Formula; Space group; System; Functional; Result
Cr2Te3; P-31c; -; r2SCAN; "sizes of spin moments (with spin-orbit coupling, Te) 0.20 μB; net spin moment (with spin-orbit coupling) 6.12 μB per formula unit"
InBi3; C222, no. 21; -; r2SCAN+rVV10; band centre from the Fermi level (filled shells, Bi 6p) -2.71 eV
YSnF7; P21/c, no. 14; Sn-119 Moessbauer spectrometry; r2SCAN; "isomer shift against CaSnO3 or SnO2 (Sn) -0.39 mm/s; quadrupole splitting (Sn) 0.14 mm/s; field gradient Vzz (Sn) -1.63 ×10²¹ V/m²; field gradient's asymmetry (Sn) 0.32"
Ca2PdScO6; P21/c, no. 14; -; r2SCAN; elastic constant (C46) 0.6 GPa
TaWAl2; Pm, no. 6; -; r2SCAN; "nearest neighbours (Al–Al) 2.67 Å; nearest neighbours (Ta–Al) 2.67 Å; nearest neighbours (W–Al) 2.68 Å"
Fe3NiPt2; C2/m, no. 12; -; r2SCAN; volume 13.2 Å³/atom
Ti2CuGa; P4/mmm; -; r2SCAN; "resistivity times mean free path along worst axis 17.6 ×10⁻¹⁶ Ω m²; spin polarisation of current 1 %"
SrCrO4; P21/c, no. 14; -; r2SCAN; "bulk over shear modulus 2.14; longitudinal sound speed 5.03 km/s; transverse sound speed 2.70 km/s; mean sound speed 3.01 km/s; Debye temperature 369 K; minimum lattice thermal conductivity 0.98 W/(m K)"